Computed values

formula & space group & case & functional & remark & result & experimental value \\
\hline
tetragonal Al$_4$Co & I4/mmm, No. 139 & - & MS-B86bl & - & volume 15 Å³/atom & - \\
monoclinic In$_2$S$_4$Te & C2/m, No. 12 & -2.25% (001) biaxial strain, out-of-plane dimension fixed & rVV10 & - & energy relative to the unstrained cell 5.638 meV/atom; mean in-plane stress, positive in tension -1.604 GPa & - \\
monoclinic Al$_2$InN$_4$Sc & C2/m, No. 12 & - & PET-OMat-S (machine-learned potential) & - & bulk modulus 199 GPa & - \\
orthorhombic As$_3$Au$_4$PSr$_4$ & Imm2, No. 44 & -1.5% (001) biaxial strain, out-of-plane dimension fixed & MACE-MPA-0 (machine-learned potential) & - & energy relative to the unstrained cell 3.002 meV/atom; mean in-plane stress, positive in tension -1.244 GPa & - \\
cubic ordered Hf$_{0.75}$Ti$_{0.25}$C & Pm-3m, No. 221 & - & PET-OMAD-S (machine-learned potential) & - & bulk modulus 235 GPa & - \\
rhombohedral BiGaO$_3$ & R3c, No. 161 & - & PBEsol & - & calculated band gap 3.0 eV & - \\
cubic CdLaMgSc & F-43m, No. 216 & +2% [100] uniaxial strain & PBEsol & - & lowest optical phonon at the zone centre (negative if imaginary) 95.96 cm⁻¹ & - \\
KRbI2O6 & Pm & - & LDA & doubtful: it includes the strain energy of another functional's geometry & energy of formation -1.1 eV/atom & - \\
La2GaCu3O6 & C2/m & - & r2SCAN & - & energy of formation -2.1 eV/atom & - \\
tetragonal ordered AuBr$_{0.5}$I$_{0.5}$ & P-42$_1$m, No. 113 & at 1 gigapascals & HSE06+D3(BJ) & - & volume 28 Å³/atom & - \\
TiNbMo3 & R3m & - & MACE-MPA-0 (machine-learned potential) & without LO-TO splitting & top optical phonon 260 cm-1 & - \\
monoclinic SSe$_3$TeZn$_5$ & Cm, No. 8 & -1% isotropic strain within the (001) plane & PBEsol & - & lowest optical phonon at the zone centre (negative if imaginary) 46.62 cm⁻¹ & - \\
tetragonal AcBLi$_2$Se$_4$ & I-42m, No. 121 & - & r2SCAN+D3(BJ)-ATM & - & static permittivity 11 & - \\
CaZrB4 & P6/mmm & - & revTPSS & - & volume 11 Å³/atom & - \\
tetragonal CdMgP$_4$Si$_2$ & I-4, No. 82 & -1.2% isotropic strain within the (001) plane & r2SCAN & - & lowest optical phonon at the zone centre (negative if imaginary) 90.92 cm⁻¹ & - \\
rhombohedral ordered AlAs$_{0.2}$Sb$_{0.8}$ & R3m, No. 160 & at 6 gigapascals & r2SCAN+D3(BJ) & - & volume 25 Å³/atom & - \\
B2Cl3I3 & P-6 & at 0.5 GPa & LDA & - & lowest optical phonon at the zone centre (negative if imaginary) 39.20 cm⁻¹ & - \\
monoclinic K$_4$Rb$_4$S$_3$Se & Pm, No. 6 & - & PBEsol & - & calculated band gap 2.2 eV & - \\
rhombohedral Al$_5$As$_6$In$_2$Sb & R3m, No. 160 & -0.75% isotropic strain within the (0001) plane & PBEsol & without LO-TO splitting & top optical phonon 366 cm-1 & - \\
hexagonal BCK & P-6m2, No. 187 & - & PET-OMAD-S (machine-learned potential) & - & bulk modulus 112 GPa & - \\
cubic Cu & Fm-3m, No. 225 & +1% [001] uniaxial strain & r2SCAN & - & density of states within about 0.2 eV of the Fermi level 0.285 states/eV per atom; mean Fermi velocity 11.40 10⁵ m/s; Drude plasma energy (mean over directions) 9.262 eV; Drude plasma energy (in the basal plane) 9.261 eV; Drude plasma energy (along c) 9.265 eV; resistivity times mean free path, ρλ (mean over directions) 6.574 10⁻¹⁶ Ω m² & unstrained Cu (Fm-3m): plasma energy 9.3 eV (bulk), plasma energy 8.88 eV (Drude fit to measured dielectric function), plasma energy 9.3 eV (bulk, Drude parameter) \\
orthorhombic MoNb$_2$Ta & Cmm2, No. 35 & - & PBEsol & - & Poisson's ratio (Hill average) 0.371; longitudinal speed of sound in a polycrystal 5.000 km/s; transverse speed of sound in a polycrystal 2.263 km/s; elastic Debye temperature 295.8 K & - \\
monoclinic CdHgSTe & Cm, No. 8 & [010], [001] shear strain component = +2.4% & Stillinger-Weber (force field) & - & energy relative to the unstrained cell 1.233 meV/atom; shear stress 0.565 GPa & - \\
hexagonal O$_2$Si & P6$_3$22, No. 182 & +1.6% [0001] uniaxial strain & PBEsol & - & lowest optical phonon at the zone centre (negative if imaginary) 29.83 cm⁻¹ & - \\